{"compound": "a-SiO2 with 4.1 surface OH sites per nm²", "system": "band of the torsion of OH bonded to Si (the lower in wavenumber of 2 such; one mode per cell) at the reacting site after the step O-H* + HfCl4 → O-HfCl3* + HCl, lateral cell size 1.5 nm²", "method": "r²SCAN+rVV10", "remark": "such values missed their lab check in r2SCAN+rVV10; one small patch, and a learned potential made the glass; the product may have lower forms; less sure, as it couples to atoms that were held", "harmonic wavenumber [cm-1]": 454, "harmonic wavenumber with D in place of H [cm-1]": 341}
{"compound": "electron-induced heterolysis Al(CF3)Cl2 → AlCl2⁺ + CF3⁻ in the gas phase", "method": "CCSD(T)//ωB97X-D3(BJ)", "remark": "not checked against measurements", "thermochemical threshold energy at 0 K [eV]": 9.36}
{"compound": "a free-standing (101) film of 7 cation layers cut from monoclinic (P21/c) HfO2", "system": "bare", "method": "r²SCAN+rVV10", "remark": "not checked against measurements; the k-mesh can miss a band edge", "electron affinity (from the bulk band edge, mean of both faces) [eV]": 1.79}
{"compound": "CoSi", "space_group": "P213", "system": "hydrogen atoms inserted at random interstitial positions, 3.1 for every 100 atomic sites of the perfect crystal", "method": "PBEsol", "typical distance from H to the nearest H [Å]": 3.66, "typical distance from H to the nearest Co [Å]": 1.65, "typical distance from H to the nearest Si [Å]": 2.07, "typical distance from Co to the nearest Co [Å]": 2.70, "typical distance from Co to the nearest Si [Å]": 2.30, "typical distance from Si to the nearest Si [Å]": 2.69}
{"compound": "(Mg, Ta)-codoped w-AlN with Mg on 25% and Ta on 12.5% of cation sites", "system": "(0001) epitaxial film, -3% biaxial strain, alloy modeled by one Al30Mg12Ta6N48 SQS", "method": "LDA", "remark": "the same calculation in r2SCAN+rVV10 missed its lab check", "optical permittivity perpendicular to c": 5.14, "optical permittivity along c": 5.56}
{"compound": "clean NiSi(010) (Pnma setting, b the shortest axis)", "system": "reaction aniline → C6H6N* + H* (by C-H scission), lateral cell area: 1.13 nm²", "method": "r²SCAN+rVV10", "remark": "the slab has a lower form", "Bader charge of the reacting C atom at the transition state [e]": -0.58, "Bader charge of the reacting H atom at the transition state [e]": -0.01}
{"compound": "Si2ON2", "space_group": "Cmc21", "system": "interstitial F", "method": "r²SCAN with HSE06 band edges", "remark": "a lower state may be missing", "highest stable charge [e]": 1, "lowest stable charge [e]": -1}
{"compound": "the gas-phase dissociative ionization e⁻ + InBr3(NCMe) → InBr3⁺ + MeCN + 2 e⁻", "system": "NCMe: acetonitrile", "method": "r²SCAN-D4//ωB97X-D3(BJ)", "remark": "not checked against measurements", "thermochemical threshold energy at 0 K [eV]": 10.87}
{"compound": "AlN(10-10) with NH2 and H coadsorbed one per site on all first-layer Al and N atoms respectively", "system": "band of the bend of NH bonded to three Al (the 2nd highest in wavenumber of 3 such; one mode per cell) at the reacting site after the step N-H* + HfCl4 → N-HfCl3* + HCl, lateral cell size 0.9 nm²", "method": "HSE06-D3(BJ)", "remark": "the product may have lower forms", "harmonic wavenumber [cm-1]": 1019}
{"compound": "gas-phase dissociative electron attachment e⁻ + P(OMe) → P⁻ + OCH3", "method": "B2GP-PLYP-D3(BJ)//ωB97X-D3(BJ)", "remark": "not checked against measurements", "thermochemical threshold energy at 0 K [eV]": 2.61}
{"compound": "the reaction Ir(EtCp)(cod)* + O* → Ir(cod)* + cyclo[C(CH2CH3)(O)CHCHCHCH]* on Ir(111) precovered with 5.0 O per nm²", "system": "1.61 nm² cell, cod: 1,5-cyclooctadiene", "method": "r²SCAN+rVV10//rev-vdW-DF2", "remark": "the same calculation in rev-vdW-DF2 missed its lab check on clean surfaces' barriers; only an estimate, as no saddle converged; the clean surface's cell may differ in width; DFT didn't follow the whole path; the clean surface's value is doubtful", "energy of the transition state less that on the clean surface, both relative to the gas [eV]": 1.58}
{"compound": "R-type BN homobilayer with Ab Bc stacking", "system": "εxx = εyy = -1%, atomic planes listed from the bottom, A/B/C for anions and a/b/c for cations", "method": "r²SCAN+rVV10", "remark": "not checked against measurements", "interlayer spacing between the facing atomic planes [Å]": 3.290, "electrostatic potential step (vacuum above minus below) [mV]": 109.5, "interlayer shear mode of rigid layers [cm-1]": 35.8, "interlayer breathing mode of rigid layers [cm-1]": 87.8, "mean electrostatic potential at the upper layer's atoms minus the lower's [mV]": 107.2, "electron transfer from the lower layer to the upper [×10¹² cm⁻²]": -2.86}
{"compound": "Si(110) with adsorbed H covering the rest of the surface", "system": "band of the Si-C stretch of CH3 bonded to Si (mixed with the wag of SiH2 bonded to C and Si; one mode per cell) at the reacting site before the step SiH2CH3* → SiH* + CH4(g) (at two bonded surface atoms (Si-SiH2CH3 and Si-H)), lateral cell size 1.3 nm²", "method": "rev-vdW-DF2", "remark": "not checked against measurements", "infrared intensity (per cell, field normal to the surface) [km/mol]": 22}
{"compound": "gas-phase dissociative electron attachment e⁻ + MoCp(NH2) → MoCp⁻ + NH2", "method": "r²SCAN-D4//ωB97X-D3(BJ)", "remark": "not checked against measurements", "thermochemical threshold energy at 0 K [eV]": 3.02}
{"compound": "amorphous InGaZnO_x (In/Ga/Zn molar ratio 3/1/2)", "system": "O atom (bonded to 2 In and 1 Ga; 3.41 Å from the defect) at interstitial H (charge -1; as a hydroxyl; nearest metals Ga at 2.4 Å, In at 2.6 Å, In at 2.7 Å, Zn at 3.3 Å and In at 3.6 Å)", "method": "HSE06 on r²SCAN geometries", "remark": "such values missed their lab check; a learned potential made the glass; it may ionize in a larger cell; metals trap two of the electrons, and in HSE06 such forms are almost never as stable as charge +1", "quadrupole coupling C_Q of ¹⁷O [MHz]": 5.42}
{"compound": "NiAl", "space_group": "Pm-3m", "system": "vacancy-mediated migration of Na, on the Ni sublattice, in a pair with one Ni vacancy", "method": "RPBE on r²SCAN geometries", "remark": "not checked against measurements", "solute-vacancy binding energy (positive if they attract) [eV]": 0.10}
{"compound": "splitting of RhH(CO)3* into co-products RhH(CO)2* and CO* on the (111) face of rhodium", "method": "RPBE//rev-vdW-DF2", "remark": "this method puts whole depositions too far uphill", "reaction energy (each species adsorbed separately) [eV]": -0.19}
{"compound": "gas-phase reaction SiF3(OEt) → SiF3(OH) + C2H4", "method": "transition-state theory on ωB97M-V//PBE0-D3(BJ)", "remark": "not checked against measurements", "log10 of the high-pressure rate constant in s⁻¹ (200 °C)": -13.4, "log10 of the high-pressure rate constant in s⁻¹ (300 °C)": -8.7, "log10 of the high-pressure rate constant in s⁻¹ (400 °C)": -5.3}
{"compound": "tetragonal BaTiO3", "space_group": "P4mm", "system": "Al on Ba's site, with the pure elements as reservoirs", "method": "rev-vdW-DF2 with HSE06 band edges", "remark": "the perfect host is probably unstable at 0 K; not checked against measurements", "formation energy with Fermi level in mid gap [eV]": 1.80, "most stable charge with Fermi level in mid gap [e]": 1}
{"compound": "an isolated pair of neutral Cu and Cs atoms", "system": "lowest electronic state found, head-on collision, by centre-of-mass energy", "method": "scalar-relativistic MP2", "remark": "not checked against measurements", "distance of closest approach (at 1 eV) [Å]": 2.015, "distance of closest approach (at 3 eV) [Å]": 1.857, "distance of closest approach (at 10 eV) [Å]": 1.622, "distance of closest approach (at 30 eV) [Å]": 1.378, "distance of closest approach (at 100 eV) [Å]": 1.105}
{"compound": "wurtzite GaN", "space_group": "P63mc", "system": "vacancy of Ga, net spin 1 μB at charge -2 and 0 μB at charge -3", "method": "DD-r²SCAN", "remark": "from an extrapolated curve; such barriers missed their lab check, and real ones can be far lower", "classical capture barrier from the configuration-coordinate curves (hole capture at charge -3) [eV]": 1.95}
{"compound": "GaSb", "system": "interstitial W", "method": "G₀W₀@r²SCAN + r²SCAN+rVV10 relaxation energies", "remark": "an unsure finite-size correction; a lower state may be missing; spin-orbit coupling matters here, and is left out; less sure for a partly filled d or f shell; not converged with the cell's size; not checked against measurements", "transition level above valence band (+1/0) [eV]": 0.53}
{"compound": "amorphous InGaZnO4 of low density (4.75 g/cm³)", "system": "O atom (bonded to 3 In and 1 Ga; 2.63 Å from the defect) at an O vacancy holding one H (charge -1; as H on metal; the missing O was bonded to 3 In; nearest metals In at 2.0 Å, In at 2.2 Å, In at 2.3 Å, Ga at 3.2 Å and Zn at 3.6 Å)", "method": "r2SCAN", "remark": "not checked against measurements; a learned potential made the glass; it may ionize in a larger cell; metals trap two of the electrons, and in HSE06 such forms are almost never as stable as charge +1; without the cell's charged background, about 0.2 eV higher per unit of positive charge; with the core hole its sign may differ", "initial-state O 1s binding-energy shift (relative to its element's mean in the defect-free film) [eV]": 0.01, "initial-state O 1s binding-energy shift (relative to the same atom without the defect) [eV]": 0.26}
{"compound": "initially bare MgO(100), after adsorbing 11.4 HBr per nm²", "system": "1.41 nm² cell", "method": "r²SCAN+rVV10", "remark": "a rebuilt layer, which a real surface needn't reach", "mean Bader charge before the modification (lifted surface Mg bonded to 3 Br of the added atoms) [e]": 1.74, "mean Bader charge after the modification (lifted surface Mg bonded to 3 Br of the added atoms) [e]": 1.72, "mean length of the intact back bonds to O before the modification (lifted surface Mg bonded to 3 Br of the added atoms) [Å]": 2.098, "mean length of the intact back bonds to O after the modification (lifted surface Mg bonded to 3 Br of the added atoms) [Å]": 2.055}
{"compound": "β-Ga2O3", "system": "H-H pair (H(i)–H(i)), charge 0, atom: O with 3 Ga at 1.83 to 1.94 Å, 1.9 Å from the defect", "method": "r²SCAN ΔSCF", "remark": "such values missed their lab check", "core-level O 1s binding-energy shift (relative to the same site in the perfect crystal) [eV]": -0.12, "core-level O 1s binding-energy shift (relative to the mean over O's sites in the perfect crystal) [eV]": -0.35, "initial-state part of the O 1s shift (relative to the same site in the perfect crystal) [eV]": -0.13, "final-state (screening) part of the O 1s shift (relative to the same site in the perfect crystal) [eV]": 0.01}
{"compound": "overall reaction Mo(CH2CHCHCH2)3(g) + 12 H2O(g) → Mo(s) + 12 CO(g) + 21 H2(g)", "method": "RPBE//rev-vdW-DF2", "remark": "this method missed its lab check, putting depositions too far uphill", "electronic reaction energy [eV]": 16.74, "reaction free energy with each gas at 1 bar (200 °C) [eV]": -0.33, "reaction free energy with each gas at 1 bar (300 °C) [eV]": -2.96, "reaction free energy with each gas at 1 bar (400 °C) [eV]": -5.64}
{"compound": "amorphous Ta2O5 with 4.7 OH per square nanometre, following O-H* + MoF6 → O-MoF5* + HF", "system": "H2 adsorbed, lateral cell area 1.27 nm², under 10 Pa of gas", "method": "transition-state theory on rev-vdW-DF2//r²SCAN+rVV10", "remark": "not checked against measurements; one patch of a glass that a learned potential made; the precursor's own reaction is doubtful; the slab has a lower form", "log10 of the equilibrium fractional coverage by the intact molecule, ignoring reactions (250 °C)": -7.7}
{"compound": "amorphous MoO3 surface bearing 4.1 OH groups per square nanometer, a model of the native oxide on Mo metal", "system": "reaction O-H* + MoO2Br2 → O-MoO2Br* + HBr, lateral cell area: 1.46 nm²", "method": "HSE06-D3(BJ)//r²SCAN+rVV10", "remark": "not checked against measurements; one patch of a glass that a learned potential made", "reaction energy (from the separated reactants to the separated products) [eV]": -0.14}
{"compound": "Ti3AlN", "space_group": "Pm-3m", "system": "r2SCAN structure", "method": "r2SCAN", "remark": "the lattice has imaginary phonons at 295 K in one or more functionals", "product ρλ of resistivity and mean free path (constant mean free path) [×10⁻¹⁶ Ω m²]": 20.7}
{"compound": "the reaction SiH3OH* → SiH3* + OH* on Si-terminated Mo3Si(110)", "method": "harmonic transition-state theory on r²SCAN+rVV10//rev-vdW-DF2", "remark": "the same calculation in rev-vdW-DF2 missed its lab check on barriers", "log10 of the forward rate constant in s⁻¹ (200 °C)": 9.4, "log10 of the forward rate constant in s⁻¹ (300 °C)": 10.0, "log10 of the forward rate constant in s⁻¹ (400 °C)": 10.4, "log10 of the backward rate constant in s⁻¹ (300 °C, per site at unit coverages)": 11.1, "log10 of the reaction probability per collision from the gas (300 °C)": 0.0}
{"compound": "a-In2O3", "system": "In atom (bonded to 5 O and 1 H; to 5 O without the defect; 2.34 Å from the defect) at an O vacancy holding one H (charge +1; as H on metal; the missing O was bonded to 3 In; nearest metals In at 2.3 Å, In at 2.7 Å, In at 2.8 Å, In at 2.8 Å and In at 3.6 Å)", "method": "r2SCAN", "remark": "not checked against measurements; a learned potential made the glass; without the cell's charged background, about 0.2 eV higher per unit of positive charge; with the core hole its sign may differ", "initial-state In 1s binding-energy shift (relative to its element's mean in the defect-free film) [eV]": 0.08, "initial-state In 1s binding-energy shift (relative to the same atom without the defect) [eV]": 0.01}
{"compound": "amorphous InZnO_x (In/Zn = 1/1)", "system": "In atom (neighbours O at 2.11, 2.12, 2.14, 2.15 and 2.16 Å; nearest metal Zn at 3.19 Å; 2.42 Å from the defect) at interstitial H (charge +1; as a hydroxyl; nearest metals Zn at 2.2 Å, Zn at 2.3 Å, In at 2.4 Å, Zn at 2.8 Å and In at 2.9 Å)", "method": "LAK ΔSCF on r²SCAN geometries", "remark": "not checked against measurements; a learned potential made the glass; without the cell's charged background, about 0.2 eV higher per unit of positive charge", "core-level In 3d binding-energy shift (relative to its element's mean in the defect-free film) [eV]": 0.03}